a dielectric-dependent hybrid with spin–orbit coupling gives a β-AlGaO3/β-Al1.25In0.5Ga0.25O3 heterostructure grown on β-Ga2O3(001) (remark: this method failed a lab check: barrier for holes) a valence band offset Ev(first layer) − Ev(second layer) of -0.003 eV.

a dielectric-dependent hybrid with spin–orbit coupling gives a β-Al0.25In0.25Ga1.5O3/β-AlGaO3 heterostructure grown on β-Ga2O3(−201) (remark: this method failed a lab check: barrier for holes) a valence band offset Ev(first layer) − Ev(second layer) of 0.303 eV.